When TaPdCu4 [F-43m] is calculated with EAM (force field), the shear modulus (Hill average) is 58.30 GPa, the Young's modulus (Hill average) is 154.2 GPa, the elastic constant C11 is 205.0 GPa, the elastic constant C12 is 114.6 GPa, the elastic constant C44 is 69.15 GPa and the Poisson's ratio (Hill average) is 0.322.
We ran DFT-LDA on magnesium iridium gallium germanide (Mg₃IrGa₃Ge₂) [No. 189] and found that its energy of formation is -0.34 eV/atom.
When LuSr₂PO₆ [No. 225] is calculated with SevenNet-0 (machine-learned potential), the bulk modulus is 185 GPa.
When the Au-Pd-In compound AuPd₂In [No. 123] is calculated with PET-MAD-S 1.6 (machine-learned potential), the shear modulus (Hill average) is 45.75 GPa, the Young's modulus (Hill average) is 122.3 GPa, the Poisson's ratio (Hill average) is 0.336, the longitudinal speed of sound in a polycrystal is 3.773 km/s, the transverse speed of sound in a polycrystal is 1.874 km/s and the elastic Debye temperature is 244.9 K.
When the Ba-Mg-In compound BaMgIn₃ [No. 107] is calculated with HSE, the calculated band gap is 0.00 eV.
When calcium bismuth antimonide (Ca₂BiSb₂) [No. 71] is calculated with HSE, the lowest optical phonon at the zone centre (negative if imaginary) is 53.43 cm⁻¹.
We ran GGA-PBEsol on the Ta-Ir-Al compound TaIrAl [No. 189] and found that its bulk modulus is 235 GPa.
When TiNbAl6 [C2/m] is calculated with PBEsol+SOC, the density of states within about 0.2 eV of the Fermi level is 0.335 states/eV per atom.
When the Ca-Mg-Ag compound CaMgAg [No. 107] is calculated with HSE, the bulk modulus is 36 GPa.
We ran HSE on Cu₂Cs₂Cl₂IBr [No. 38] (remark: without LO-TO splitting) and found that its top optical phonon is 229 cm-1.
We ran vdW-DF-cx on titanium zirconium molybdenum carbide (Ti₄ZrMo₃C₄) [No. 160] and found that its density of states within about 0.4 eV of the Fermi level is 0.867 states/eV per atom.
We ran HSE on magnesium indium tin arsenide (MgIn₂SnAs₄) [No. 121] (+0.5% isotropic strain within the (001) plane) and found that its calculated smallest direct gap is 0.793 eV, its energy relative to the unstrained cell is 0.326 meV/atom and its mean in-plane stress, positive in tension is 0.370 GPa.
We ran GGA-PBEsol on the W-Pt-Ni compound WPt₂Ni [No. 119] and found that its volume is 13.9 Å³/atom.
When yttrium gallium aluminum nitride (YGaAl₂N₄) [No. 25] (+3.6% axial strain in the [010] direction) is calculated with HSE (remark: without LO-TO splitting), the top optical phonon is 736 cm-1.
We ran MACE-MPA-0 (machine-learned potential) on the Pd-Pt-Ag-Ga compound PdPtAgGa [No. 139] (+1% isotropic strain within the (001) plane) and found that its volume is 15.9 Å³/atom.
When CuSiO₃ [No. 51] (+1% isotropic strain within the (001) plane) is calculated with r2SCAN+D3(BJ) (remark: not the ground state), the net moment is 0.20 μB/atom.
When VSr₃PO₈ [No. 160] (P = 5 GPa) is calculated with r²SCAN, the lowest optical phonon at the zone centre (negative if imaginary) is -38.84 cm⁻¹.
When Ba₄N₂BrI [No. 166] is calculated with SCAN, the volume is 30.4 Å³/atom.
When lanthanum palladium silicide (LaPdSi) [No. 187] (-1.2% axial strain in the [11̄00] direction) is calculated with r²SCAN, the calculated band gap is 0.00 eV.
When ZrAuIn [F-43m] is calculated with r²SCAN, the calculated band gap is 0.60 eV.
We ran OFR2 on rubidium ruthenium bromide (Rb₂RuBr₆) [No. 225] and found that its volume is 30.1 Å³/atom.
When mercury nitride (HgN₂) [No. 12] is calculated with RPA@r2SCAN, the energy of formation is 0.05 eV/atom.
We ran AM05 on the Ti-Ni-Ir-Sn compound TiNiIrSn [No. 119] (constrained to the TiIrRhSn lattice) and found that its calculated band gap is 0.00 eV.
When VAgAl2 [P4/mmm] is calculated with PET-OMAD-S (machine-learned potential), the bulk modulus is 127 GPa.